formula & case & method & remark & result \\
\hline
initially bare (10-10)-oriented AlN after a surface uptake of 6.5 × 10¹⁴ HF/cm² & reaction HF(g) → HF(surface, split or whole), 0.93 nm² cell & HSE06//r2SCAN+rVV10 & not checked against measurements & coverage-averaged reaction energy, 0 → this coverage -3.44 eV; average reaction energy from 4.3 per nm² to this coverage -3.17 eV \\
initially clean monoclinic ZrO2(-111) with 5.3 HF per nm² adsorbed & reaction HF(g) → HF(surface, split or whole), 1.33 nm² cell & rev-vdW-DF2//r2SCAN+rVV10 & not checked against measurements; a rebuilt layer, which a real surface needn't reach & coverage-averaged reaction energy, 0 → this coverage -1.67 eV; average reaction energy from 3.0 per nm² to this coverage -1.54 eV \\
Al(100) + 12.6 Cl/nm² (adsorbed on the bare surface) & reaction HCl(g) → Cl(surface) + 1/2 H2(g), 1.27 nm² cell & r2SCAN+rVV10 & this method missed its lab check; a rebuilt layer, which a real surface needn't reach & coverage-averaged reaction energy, 0 → this coverage -1.44 eV \\
HCl-adsorbed bixbyite Y2O3(111) (1.5 HCl/nm², initially bare) & reaction HCl(g) → HCl(surface, split or whole), 1.94 nm² cell & RPBE//r2SCAN+rVV10 & not checked against measurements & coverage-averaged reaction energy, 0 → this coverage -2.61 eV; average reaction energy from 0.5 per nm² to this coverage -2.56 eV \\
Si0.5Ge0.5(100)-(2×1), with one H on each dimer atom, after adsorbing 13.1 O per nm² & reaction O(g) → O(surface), 1.23 nm² cell & RPBE//r2SCAN+rVV10 & r2SCAN+rVV10 missed its lab check on metals; a rebuilt layer, which a real surface needn't reach; one random arrangement of the alloy & coverage-averaged reaction energy, 0 → this coverage -6.19 eV \\
Cu(110) + 16.7 N/nm² (adsorbed on the bare surface) & reaction NH3(g) → N(surface) + 3/2 H2(g), 0.72 nm² cell & RPBE//r2SCAN+rVV10 & r2SCAN+rVV10 missed its lab check; a rebuilt layer, which a real surface needn't reach; the slab may be too thin & coverage-averaged reaction energy, 0 → this coverage 2.14 eV \\
initially clean monoclinic HfO2(-111) with 10.7 HF per nm² adsorbed & reaction HF(g) → HF(surface, split or whole), 1.31 nm² cell & HSE06//r2SCAN+rVV10 & not checked against measurements; a rebuilt layer, which a real surface needn't reach & coverage-averaged reaction energy, 0 → this coverage -1.27 eV; average reaction energy from 6.9 per nm² to this coverage -0.64 eV \\
HCl/a-InGaZnO4 (coverage 12.0 nm⁻², clean starting surface) & reaction HCl(g) → HCl(surface, split or whole), 1.16 nm² cell & rev-vdW-DF2//r2SCAN+rVV10 & not checked against measurements; a rebuilt layer, which a real surface needn't reach; one patch of a glass that a learned potential made & coverage-averaged reaction energy, 0 → this coverage -1.34 eV; average reaction energy from 7.7 per nm² to this coverage -0.98 eV \\